Calculated properties

SrCoN (space group P42/mmc) was studied in DFT (r2SCAN), where its main component Vzz of the EFG tensor at Sr equals -9.68 ×10²¹ V/m², its asymmetry parameter of the electric field gradient at Sr equals 0.00, its magnitude of CQ(Sr) equals 71.4 MHz, its frequency of the uppermost Sr NQR line equals 11.9 MHz, its main component Vzz of the EFG tensor at Co equals -3.15 ×10²¹ V/m² and its asymmetry parameter of the electric field gradient at Co equals 0.42.

ordered Mg0.5Zn0.5Pd2 (space group C2/m) was studied in DFT (r2SCAN), where its number of 4d electrons per palladium atom in filled states equals 9.5, its occupied Pd 4d band center relative to the Fermi level equals -2.62 eV, its number of 3d electrons per zinc atom in filled states equals 10 and its occupied Zn 3d band center relative to the Fermi level equals -7.12 eV.

MnCrSb2O8 (space group Cmmm) was studied in r²SCAN+U, where its second-order elastic constant C11 equals 502 GPa, its second-order elastic constant C12 equals 18.1 GPa, its second-order elastic constant C13 equals 145 GPa, its second-order elastic constant C22 equals 313 GPa, its second-order elastic constant C23 equals 123 GPa and its second-order elastic constant C33 equals 480 GPa.

Within DFT (r2SCAN), Ir5Zn (space group P4/mmm) is found to have a K0 of 303 GPa.

Ti6Mn5Rh (space group Immm) was studied in r²SCAN + spin-orbit coupling, where its magnetocrystalline anisotropy constant equals 0.021 MJ/m³, its MAE equals 0.0042 meV per magnetic atom and its magnetic polarization J (spin only) equals 0.23 T.

Au3Zn (R2) was studied in DFT (r2SCAN), where its interband ε2 at 0.5 eV equals 153, its interband ε2 at 0.75 eV equals 126, its interband ε2 at 1 eV equals 78, its interband ε2 at 1.25 eV equals 35, its interband ε2 at 1.5 eV equals 17 and its interband ε2 at 2 eV equals 7.5.

NiGeAs4 (space group P21/c) was studied in DFT (r2SCAN), where its Ni–As nearest-neighbor distance equals 2.37 Å and its Ge–As nearest-neighbor distance equals 2.58 Å.

Within DFT (r2SCAN), Fr2KRhF6 (space group Fm-3m) is found to have an electron effective mass of 3.90 m₀.

K3Au3Sb2 (space group R-3m) was studied in r²SCAN+rVV10, where its average QTAIM charge of K equals 0.78 e, its average QTAIM charge of Au equals -0.51 e and its average QTAIM charge of Sb equals -0.40 e.

Hf2NiAs (space group P21/m) was studied in DFT (r2SCAN), where its interband ε2 at 0.5 eV equals 54, its interband ε2 at 0.75 eV equals 50, its interband ε2 at 1 eV equals 32, its interband ε2 at 1.25 eV equals 20, its interband ε2 at 1.5 eV equals 15 and its interband ε2 at 2 eV equals 15.

Within DFT (r2SCAN), Hf6O (space group P-31m) is found to have a small-sphere absorption in water over the 400–700 nm range of 12 μm²/μm³ and a small-sphere absorption in water over the 700–1350 nm range of 4.8 μm²/μm³.

TiNbSn4 (space group I4/mcm) was studied in DFT (r2SCAN), where its plasma energy equals 3.35 eV, its root-mean-square Fermi velocity equals 3.75 ×10⁵ m/s, its bulk resistivity × electron mean free path equals 18.3 ×10⁻¹⁶ Ω m², its minimum plasma frequency equals 2.99 eV, its largest principal value of ωp equals 3.98 eV and its best-axis ρλ equals 13.0 ×10⁻¹⁶ Ω m².

Fr2Pd3Te4 (space group Fmmm) was studied in r²SCAN + spin-orbit coupling, where its energy separation of the spin-split valence bands equals 0.00 meV, its valence-band spin-splitting constant equals 0.00 eV Å, its conduction-band spin splitting equals 0.00 meV and its linear spin-splitting coefficient of the conduction band equals 0.00 eV Å.

Within r²SCAN + spin-orbit coupling, K3HfS3 (space group C2/m) is found to have an energy separation of the spin-split valence bands of 0.00 meV, a valence-band spin-splitting constant of 0.00 eV Å, a conduction-band spin splitting of 0.00 meV and a linear spin-splitting coefficient of the conduction band of 0.00 eV Å.

Within DFT (r2SCAN), NdPdZn (space group P-62m) is found to have a real dielectric function ε1(633 nm) of -4.2 and an imaginary dielectric function ε2(633 nm) of 15.

Within DFT (r2SCAN), Sc8Ti (space group I4/mmm) is found to have a magnetic moment per atom of 0.16 μB/atom.

Within DFT (r2SCAN), ZnScCrS4 (space group Imma) is found to have a Pugh's ductility index (B/G) of 2.19, a longitudinal sound velocity of 6.23 km s⁻¹, a shear wave velocity of 3.32 km s⁻¹, a Debye-averaged speed of sound of 3.71 km s⁻¹, a θ_Debye of 413 K and a minimum lattice contribution to the thermal conductivity of 1.0 W m⁻¹ K⁻¹.

La2Ag2In3 (space group Cmcm) was studied in DFT (r2SCAN), where its spectral width of the indefinite-permittivity range equals 0.00 eV and its mean imaginary dielectric constant ε₂ due to interband transitions at wavelengths of 800 to 2500 nm equals 29.

Ce2SbS5Br (space group P21/c) was studied in hybrid DFT (HSE06), where its calculated Eg (direct) equals 2.70 eV.

Within DFT (r2SCAN), YZr5In6 (space group Immm) is found to have a mean Bader atomic volume of yttrium of 16.7 Å³, a mean Bader atomic volume of zirconium of 18.9 Å³ and a mean Bader atomic volume of indium of 26.6 Å³.

CaPd4AuSn2 (space group R-3m) was studied in DFT (r2SCAN), where its perceptual lightness L* equals 71, its color coordinate a* equals 4, its CIELAB b* (+ yellow, − blue) equals 5 and its colour coordinate C* (CIELAB) equals 6.

Sc3ZrO (space group Cm) was studied in DFT (r2SCAN), where its number of 3d electrons per scandium atom in filled states equals 1.8, its occupied Sc 3d band center relative to the Fermi level equals -1.25 eV, its number of 4d electrons per zirconium atom in filled states equals 3.1, its occupied Zr 4d band center relative to the Fermi level equals -0.95 eV, its number of 2p electrons per oxygen atom in filled states equals 5.0 and its occupied O 2p band center relative to the Fermi level equals -6.30 eV.

UNI (space group P4/nmm) was studied in r²SCAN+rVV10, where its U local moment equals 1.61 μ_B and its N local moment equals -0.13 μ_B.

Li2Fe3PtO8 (space group R-3m) was studied in hybrid DFT (HSE06), where its calculated electronic band gap equals 0.00 eV.

CaLaPd2In4 (space group Amm2) was studied in DFT (r2SCAN), where its spectral width of the indefinite-permittivity range equals 0.00 eV and its mean imaginary dielectric constant ε₂ due to interband transitions at wavelengths of 800 to 2500 nm equals 35.

Rh5Zn2Al (space group I4/mmm) was studied in DFT (r2SCAN), where its resistivity × MFP, worst axis equals 12.9 ×10⁻¹⁶ Ω m².

TaON (space group C2/m) was studied in DFT (r2SCAN), where its G-modulus equals 80.3 GPa, its modulus of elasticity equals 217 GPa, its Poisson's ratio equals 0.35, its ρ equals 8.68 g/cm3, its bulk modulus −V(∂P/∂V) equals 239 GPa and its AU equals 0.99.

Within r²SCAN+rVV10, MgAl2Te2Se2 (space group C2) is found to have a main component Vzz of the EFG tensor at Mg of -0.66 ×10²¹ V/m², an asymmetry parameter of the electric field gradient at Mg of 0.59, a magnitude of CQ(Mg) of 3.19 MHz, a frequency of the uppermost Mg NQR line of 0.905 MHz, a main component Vzz of the EFG tensor at Te of -22.0 ×10²¹ V/m² and an asymmetry parameter of the electric field gradient at Te of 0.86.

RbK2Tl3Br6 (space group C2/m) was studied in r²SCAN + spin-orbit coupling, where its energy separation of the spin-split valence bands equals 0.00 meV, its valence-band spin-splitting constant equals 0.00 eV Å, its conduction-band spin splitting equals 0.00 meV and its linear spin-splitting coefficient of the conduction band equals 0.00 eV Å.

V2Rh9Zn (space group P4/mmm) was studied in DFT (r2SCAN), where its second-order elastic constant C11 equals 388 GPa, its second-order elastic constant C12 equals 194 GPa, its second-order elastic constant C13 equals 193 GPa, its second-order elastic constant C33 equals 370 GPa, its second-order elastic constant C44 equals 159 GPa and its second-order elastic constant C66 equals 183 GPa.

RbPt2Te3 (space group R-3m) was studied in r²SCAN+rVV10, where its number of 4p electrons per rubidium atom in filled states equals 6.0, its rubidium 4p band centre (filled states only, valence band top at zero) equals -11.45 eV, its number of 5d electrons per platinum atom in filled states equals 9.0, its platinum 5d band centre (filled states only, valence band top at zero) equals -2.99 eV, its number of 5s electrons per tellurium atom in filled states equals 1.8 and its tellurium 5s band centre (filled states only, valence band top at zero) equals -11.43 eV.

Ca3Bi2Te6 (space group R-3m) was studied in r²SCAN+rVV10, where its mean Bader atomic volume of calcium equals 14.7 Å³, its mean Bader atomic volume of bismuth equals 27.3 Å³ and its mean Bader atomic volume of tellurium equals 45.0 Å³.